NaCl-type Al0.75Sc0.25N with magnesium substituting for 4.17% of the cations and oxygen for 4.17% of the anions, σ = 0, single SQS configuration, Al34Sc12Mg2N46O2 / DFT (r2SCAN) (remark: not checked against measurements) / a-axis lattice constant 4.184 Å
zincblende aluminum phosphide (F-43m, no. 216), F_{P} defect, charge state 0, off-center F resembling a vacancy-interstitial pair, defect density 1e20 cm⁻³ / HSE06 (partly with r²SCAN force constants) + T-matrix and Boltzmann transport (remark: the same calculation in r2SCAN missed its lab check) / κph at T = 200 K 60.2 W m⁻¹ K⁻¹ / κph at T = 400 K 34.5 W m⁻¹ K⁻¹ / κph at T = 600 K 25.3 W m⁻¹ K⁻¹
the aqueous cleavage of the Si-Si bond of Si(BH3⁻)(SiH3)(OH)-SiH3 (a cluster model of silicon with boron) by HF, 3 further explicit waters, etchant at 1 mol/L, direct path with no adduct / r²SCAN-D4/SMD//B3LYP-D4 (remark: this method missed its lab check) / ΔG of the reactant complex vs. separated reactants (25 °C) 14.7 kJ mol⁻¹ / Gibbs energy of the first transition state relative to the separated reactants (Si-F forms, Si-Si breaks and 2 H transfers, 25 °C) 99.4 kJ/mol / ΔG of the intermediate vs. separated reactants (bond broken, new group bound to the center, 25 °C) 62.7 kJ mol⁻¹ / G_rel of the product complex (25 °C, reference: infinitely separated reactants) -82.8 kJ mol⁻¹
GaN (wurtzite), Lu content 16.7% of cation sites, (0001) thin film, in-plane biaxial strain -2%, one Ga40Lu8N48 quasirandom supercell, homogeneous ferroelectric switching along the path through the planar h-BN-like configuration / HSE06 on r²SCAN+rVV10 geometries (remark: not checked against measurements) / ferroelectric switching barrier 542.1 meV per formula unit